Computed values

r2SCAN meta-GGA run on DyYF6 (P321, trigonal) (remark: 4f levels left out) finished: calculated band gap = 8.57 eV